Simulation summary

| formula | space group | system | method | remark | result |
|---|---|---|---|---|---|
| Ni2MoSe5 | P-3 | - | r2SCAN+rVV10 | - | highest magnetic moment on any atom 0.88 μB; magnetization 0.03 T; abs(P(EF)) 54 % |
| BaY2S4 | Cmcm | - | r2SCAN | - | E_f -2.5 eV atom⁻¹ |
| CuRu3O12 | R3c | (11-23) face | r2SCAN+U | perhaps lowered by a distortion | γ_surf 0.1 J m-2 |
| Ti3NbP5 | C2/c | - | r2SCAN+rVV10 | - | average volume per atom 17 Å³/atom |
| Ca2TiReO6 | P2_1/c | (110) face | r2SCAN | - | γ_surf 1.5 J m-2 |
| W3GeSi5 | P-4m2 | - | r2SCAN | - | theoretical density 10.31 g cm⁻³; decomposition energy ΔEd (compound minus competing phases) 38 meV atom⁻¹; cohesive energy (E_coh) 5.90 eV atom⁻¹; density of states at the Fermi level 0.07 per eV per atom |
| Zn2Ge4(NH3)4(CH3)4SeS7 | P1 | - | HSE06 | - | theoretical smallest valence-to-conduction band separation at the same k-point 3.65 eV; theoretical density 1.62 g cm⁻³ |
| MnCo2Cu2Be2Ga | P4/mmm | - | r2SCAN | - | theoretical density 7.52 g cm⁻³; decomposition energy ΔEd (compound minus competing phases) 70 meV atom⁻¹; cohesive energy (E_coh) 4.00 eV atom⁻¹; density of states at the Fermi level 0.25 per eV per atom |
| Fr3RaPt2PbSb3 | Pm | (20-1) surface | r2SCAN+rVV10 | may be polar | γ_surf 0.4 J m-2 |
| Ba2TiSiP4 | I-4 | - | r2SCAN | - | average volume per atom 27 Å³/atom |
| LaV2Cu2 | P-3m1 | - | r2SCAN | - | E_f 0.0 eV atom⁻¹ |
| Cu3Co2Se4 | P-42m | double counting: fixed, bands: pbesol, kelvin: 600 | PBEsol+DMFT at 600 K with a fixed double counting, paramagnetic | - | gap in the paramagnetic DMFT spectral function 0.0 eV; DFT+DMFT mass enhancement factor 2.62; DMFT electronic specific heat coefficient per formula unit 61.4 mJ/(mol K²); largest long-lived local moment along one axis in paramagnetic DMFT 1.35 μB; largest single-axis instantaneous local moment from dynamical mean-field theory 1.86 μB |